rhombohedral In1 Ir1 O6 Sr3 (R3̄c) by r2SCAN meta-GGA -> mean atomic volume 14.1 Å3/atom
Ba(O2)2 (C2/c) by r²SCAN+rVV10 -> mean atomic volume 14.1 Å3/atom
orthorhombic Mo1 P2 (Cmc2₁) by r²SCAN+rVV10 -> mean atomic volume 14.7 Å3/atom
orthorhombic Al4 O18 Si5 Zn2 (Cccm) by r2SCAN meta-GGA -> mean atomic volume 13.5 Å3/atom
FeCo4Al (P3m1) by r²SCAN+rVV10 -> mean atomic volume 11.2 Å3/atom
Cu2ZnGeTe2S2 (P1) by HSE06 hybrid DFT -> mean atomic volume 22.9 Å3/atom
Li5Fe7O12 (C2) by r²SCAN+U -> mean atomic volume 9.2 Å3/atom
monoclinic Ca1 Hf4 O12 Sr3 (Pm) by r2SCAN meta-GGA -> mean atomic volume 13.4 Å3/atom
monoclinic Fe2 Ni3 (C2/m) by r2SCAN meta-GGA -> mean atomic volume 11.0 Å3/atom
SmAg3Se3 (R-3) by r2SCAN meta-GGA -> mean atomic volume 24.2 Å3/atom
LiNb2O5 (P-1), no spin by HSE06 hybrid DFT -> mean atomic volume 11.2 Å3/atom
monoclinic C4 Nb4 Ta1 (C2/m) by r2SCAN meta-GGA -> mean atomic volume 12.3 Å3/atom